Simulation summary

crystal, system, functional, atoms-in-molecules (AIM) charge on Ag [e], Ag magnetic moment (Hirshfeld) [μB], total magnetization [μB], minimum Ag–S separation [angstrom], minimum Ag–Mo separation [angstrom]
one Ag atom on defective free-standing monolayer 1H-MoS2 (a single V_S in the upper face) under 4% biaxial tension, "initial adsorption site, atom arriving from below", r2SCAN+rVV10, 0.55, 0.01, 1, 2.53, 3.10